Computed values

At the HSE06 level, La6IrO12 (space group R-3, rhombohedral) (uniaxial [0001] strain of +1.6%) shows a largest on-site spin moment of 1.494 Bohr magnetons, an energy difference ΔE with respect to the unstrained lattice of 1.843 meV/atom and a stress along the uniaxial loading direction (positive for tension) of 2.268 GPa.

At the HLE16 level, BaCd2O3 (space group P-3m1, trigonal) (remark: doubtful) shows a harmonic average of the effective mass of holes over crystal directions of 1.417 mₑ.